| Compound | Space group | Case | Theory | Remark | Result |
|---|---|---|---|---|---|
| scheelite-type CaMoO4 | I41/a | Ru substituting for Mo, 1 in 4 | DFT-PBEsol | doubtful: it relaxed to a cell whose proportions differ from the given one's by over 8% | substitution energy 5.76 eV |
| rhombohedral ordered Sb2Se0.5Te2.5 | R3m, #160 | Sn_Sb (site 2 of 4), substitution level 1/16 | MACE-MPA-0+D3(BJ) (machine-learned potential) | - | substitution energy -0.44 eV |
| orthorhombic V12AuSi3 | Pmmm, #47 | Ta_V (site 4 of 5), substitution level 1/24 | DFT-PBEsol | - | substitution energy 0.37 eV |
| trigonal LaYCu2O4 | P-3m1, #164 | - | DFT-r2SCAN | doubtful | hole mass (harmonic mean over directions) 2.966 m_e |
| tetragonal Ba4GeP | P4/mmm, #123 | V_Ba⁰, simulation box of 24 atoms | DFT-HSE06 | doubtful: the average over energy may be far from the value at the Fermi level itself, and can even change the other way | density of states within about 0.4 eV of the Fermi level 0.426 states/eV per atom |
| rhombohedral Mg4Au2Zn | R-3m, #166 | In_Zn, substitution level 1/7 | DFT-HSE06 | - | substitution energy 0.18 eV |
| monoclinic MnNi2S6 | C2/m, #12 | - | MS1 | - | net magnetic moment 0.33 μB per atom |
| Sr2PdAg | P4/mmm | (110) surface, 5.3 Å film | DFT-r2SCAN | - | work function 2.25 eV |
| orthorhombic Rb2GeClIBr2 | Immm, #71 | - | GW (G0W0 from r2SCAN) | - | calculated band gap 1.80 eV |
| half-Heusler MgCuSb | - | Ag_Mg, 12.5% Ag substitution | DFT-r2SCAN | - | density of states within about 0.4 eV of the Fermi level 0.143 states/eV per atom |
| Pb3Sn2SeTe4 | I4/mmm | (001) surface, 15.8 Å film | DFT (LDA) | - | ionization potential 4.28 eV |
| In3Ga3P5As | Pm | neutral As-on-Ga antisite (site 2 of 3), 24-atom cell | DFT-PBEsol | - | net spin moment of the cell 0.079 μB; largest spin moment on one atom 0.014 μB |
| B2 IrAl | - | Sb_Al, substitution level 1/16 | DFT-r2SCAN | - | substitution energy 4.90 eV |
| In5Ga2As3Sb4 | Cm | neutral Ga vacancy (next to 3 As and 1 Sb), 42-atom cell, from the pure elements | DFT (LDA) | doubtful: it includes the strain energy of another functional's geometry | formation energy 2.18 eV |
| monoclinic Sc8As4SbPSe2 | C2/m, #12 | - | DFT-r2SCAN | - | density 4.805 g/cm³; mean distance to the nearest neighbour 2.723 Å; lattice constant a 13.50 Å; lattice constant b 7.800 Å; lattice constant c 7.796 Å; β of the conventional cell 125.3 ° |
| V3S2 | - | Ti_V (13-fold site) in a sheet, 6.67% Ti substitution | MS-PBEl | doubtful | work function 4.15 eV |
| Ni6AuAg3In2 | P3m1 | - | LAK | - | density of states within about 0.4 eV of the Fermi level 1.007 states/eV per atom |
| NbNi | P4/mmm | - | DFT-PBEsol | - | bulk modulus 210 GPa |
| YSc6InSiN7 | P-1 | middle pair | PET-OMat-S (machine-learned potential) | - | interaction energy of the pair (negative for attraction) -0.607 eV |
| monoclinic Sc2InN3 | C2/c, #15 | In_Sc⁰ (site 2 of 2), simulation box of 36 atoms | DFT-r2SCAN | - | mean outward shift of the defect site's first shell of neighbours 0.045 Å; largest shift of a host atom 0.062 Å |
| Ba2CaRuO6 | I4/m | - | PBEsol+DMFT | not the ground state | largest lasting moment of a d shell in the paramagnet 1.318 μB; largest instantaneous moment of a d shell 2.041 μB |
| monoclinic Ga2AlN2As | Pm, #6 | - | mTASK | - | density of states within about 0.4 eV of the Fermi level 0.050 states/eV per atom |
| rhombohedral ordered AlP0.25As0.25Sb0.5 | R3m, #160 | - | TPSS | - | calculated widest gap near the Fermi level 0.673 eV; calculated gap between filled and empty levels 0.673 eV |
| β-Co2As2O7 (110) | C2/m, #12 | film thickness 9.9 Å | r2SCAN+rVV10 | doubtful: the cells may differ in a second way, such as a distortion that only some of them made, so their differences needn't come from the stated change | electron affinity 4.92 eV |
| tetragonal TiRuAgAl (100) | I-4m2, #119 | film thickness 5.6 Å | AM05 | doubtful: it includes the strain energy of another functional's geometry | surface energy 2.08 J/m² |
| Cs2SeCl6 | Fm-3m | (110) surface, 10.9 Å film | DFT-HSE06 | - | mean distance to the nearest neighbour 2.663 Å; distance between the film's outermost nuclei 10.79 Å; shortest distance between two atoms 2.339 Å |
| La2Rh2Zn | - | thin (001)-oriented layer, thickness ≈ 12 Å, indices referred to the ordered cell, Co substituted for the outermost Rh | DFT-PBEsol | - | density of states within about 0.2 eV of the Fermi level 0.673 states/eV per atom |
| tetragonal W2RuNi | P4/mmm, #123 | Cu_Ru, substitution level 1/8 | DFT-PBEsol | - | density of states within about 0.4 eV of the Fermi level 0.622 states/eV per atom |
| tetragonal LiVN2 | I-42d, #122 | Sn_V, substitution level 1/10 | TASK | - | net spin moment of the cell 1 μB; largest spin moment on one atom 0.076 μB |
| hexagonal TaSi2 (11-20) | - | film thickness 10.3 Å | r2SCAN+SOC | doubtful: it includes the strain energy of another functional's geometry | surface energy 2.36 J/m² |
| tetragonal Li8N2Te | I4_1md, #109 | As_Te, substitution level 1/4 | DFT-r2SCAN | - | lattice constant a 7.115 Å; lattice constant c 10.12 Å; mean distance from the doped site to its 12 nearest neighbours 2.853 Å; change in volume per atom -2.081 % |
| ordered In0.5Ga0.5Se0.5Te0.5 | - | Mg_In in a sheet, substitution level 1/9 | DFT-PBEsol | - | calculated widest gap near the Fermi level 0.428 eV; calculated gap between filled and empty levels 0.000 eV |